Computed values

formula; space group; system; functional; remark; surface energy [J/m2]
Fe4Pt3Ni; P4/mmm; (110) face, 9.4 Å thick; DFT-HSE06; doubtful: it includes the strain energy of another functional's geometry; 2.04
IrCoAl2; P4/mmm; (110) face, 4.1 Å thick; DFT-HSE06; doubtful: it includes the strain energy of another functional's geometry; 2.03
Ti3Ru; Fm-3m; (110) face, 8.8 Å thick; BEEF-vdW; doubtful; 1.97
ordered Ga0.6Al0.4P; Imm2; (010) face, 9.6 Å thick; TPSS; doubtful: it includes the strain energy of another functional's geometry; 0.72